First-principles data

A15 Mo3Al in Pm-3n / r2SCAN / mass density: 8.64 g/cm3 / energy relative to competing phases: -130 meV/atom / cohesive energy per atom: 5.38 eV per atom / density of states at the Fermi energy: 0.43 per eV per atom [measured: density 8.619 g/cm³ (X-ray)]
hexagonal perovskite CsMgCl3 / r2SCAN / mass density: 3.07 g/cm3 / energy relative to competing phases: -33 meV/atom / cohesive energy per atom: 3.54 eV per atom [measured: density 3.07 g/cm³ (hexagonal, CsNiCl3 type, single crystal, directly measured density)]
KMgCrF6 (potassium magnesium chromium fluoride) in R-3m / r²SCAN+U / mass density: 3.18 g/cm3
hexagonal Laves phase TaV2 / r2SCAN / mass density: 10.50 g/cm3 / cohesive energy per atom: 5.90 eV per atom / density of states at the Fermi energy: 0.752 per eV per atom